r2SCAN+rVV10 run on TaC (100)/SrBi₂O₄ (100) finished: shortest distance across = 2.24 Å, interface dipole = 1.13 eV
r2SCAN+rVV10 run on Rh₂P (100)/Sb₂Se₃ (100) finished: shortest distance across = 2.39 Å, interface dipole = -0.00811 eV
r2SCAN+rVV10 run on TiSe (10-10)/Ag₂SiS₃ (001) finished: shortest distance across = 2.58 Å, interface dipole = -0.691 eV
r2SCAN+rVV10 run on PtSb (10-11)/Ag₃AsS₄ (110) finished: shortest distance across = 2.30 Å, interface dipole = -0.0830 eV